Computed values

At the r²SCAN+rVV10 level, K2LaPaSe4 in P2/m shows a La 5d projected DOS at the Fermi level (states/eV per La atom) of 0.35, a La 4f projected DOS at the Fermi level (states/eV per La atom) of 0.049, a Pa 6d projected DOS at the Fermi level (states/eV per Pa atom) of 0.72, a Pa 5f projected DOS at the Fermi level (states/eV per Pa atom) of 1.30 and a Se 4p projected DOS at the Fermi level (states/eV per Se atom) of 0.039.